First-principles data

Q: What does DFT-PBE give for bcc Ta?
A: The lattice constant a is 3.319 Å, the density is 16.44 g/cm³, the mean distance to the nearest neighbour is 2.874 Å and the mean distance from Ta to its 8 nearest neighbours is 2.874 Å.
As measured, it has a = 3.306 Å (cubic, powder) and a density of 16.65 g/cm³ (bcc).

Q: What does DFT-PBEsol give for WMo3N4 (space group P-6m2)?
A: The lattice constant a is 2.835 Å and the lattice constant c is 11.35 Å.